Computed values

Hf3ZrC2N2 (space group P-6m2) | vdW-DF-cx | calculated band gap: 0.0 eV
PbGe3Se2Te2 (space group Cm) | HSE06 | calculated band gap: 0.9 eV
La6Al2O (space group Fm-3m) | r2SCAN | calculated band gap: 0.0 eV
SrCaBr2 (space group R-3m), +3% uniaxial strain along [1-100] | HSE06 | calculated band gap: 0.0 eV
YTiB4 (space group P6/mmm), lattice fixed to that of YZrB4 | HSE06 | calculated band gap: 0.0 eV
γ-Si3N4, ε_biax = +3% in the (111) plane | mBJ | calculated band gap: 4.0 eV [lab value: unstrained Si3N4 (γ, spinel, Fd-3m): band gap 5.05 eV]
K2PtSe2 (space group Immm) | WC | calculated band gap: 0.8 eV
Mg2KGaS4 (space group I-42m) | HSE06 | calculated band gap: 3.8 eV
AgAu5In2 (space group I4/mmm) | HISS (remark: doubtful: it relaxed to a cell whose proportions differ from the given one's by over 8%) | calculated band gap: 0.0 eV
TiTaSb (space group I4/mmm) | PBEsol+DMFT | calculated band gap: 0.0 eV
YLuO2H2 (space group P-4m2) | HSE06 | calculated band gap: 4.9 eV
rock-salt CaO | r2SCAN+D3(BJ) | calculated band gap: 4.2 eV [lab value: band gap 7.0 eV (NaCl type, approximate value)]
Nb3Cu2Al (space group P4/mmm) | r2SCAN | calculated band gap: 0.0 eV
Hf2MnPd (space group Fm-3m) | LDA | calculated band gap: 0.0 eV
La6As3P (space group Cm), uniaxial strain ∥ [100]: +0.5% | HSE06 | calculated band gap: 0.0 eV
YOsGe3 (space group I4mm) | r2SCAN | calculated band gap: 0.0 eV